1. Y2Si2O7 in P21/m, Pm on Y's site, in the growth that favours it most: r2SCAN with HSE06 band edges ΔHf (EF = E_VBM + Eg/2) 0.05 eV
2. tungstic oxide in P21/c, monoclinic, Al at an interstitial site, in the growth that favours it most: r2SCAN with HSE06 band edges (remark: further charges may be stable) ΔHf (EF = E_VBM + Eg/2) -2.11 eV